First-principles data

GGA-PBEsol predicts that the (10-12) surface of hexagonal Mn5Ge3 in P63/mcm has a surface energy of 1.63 J/m2.

r²SCAN gives YMnGa in P4/nmm a largest atomic moment of 3.85 μB, a magnetisation of 0.00 T, a size of the spin polarisation at Fermi level of 0.00 % and a lead of parallel spins over the best other order of -210 meV per magnetic atom.

HSE gives In₁₂P₁₀S₃ in R3 a calculated least direct gap of 1.55 eV.

r²SCAN gives Nb₄Fe₇Ge in P-3m1 a volume of 13.8 Å³/atom.

r²SCAN gives GaRuO₄ in P-42₁m a formation energy of -1.47 eV/atom.

r²SCAN predicts that the (114) MnGa surface in I4₁/amd has a surface energy of 1.37 J/m2.

r²SCAN predicts that SrMgPF in C2/m has a net magnetic moment of 0.00 μB/atom.

r2SCAN+rVV10 gives Sr₅Bi₆NiO₁₂Br₆ in Amm2 a formation energy of -2.00 eV/atom.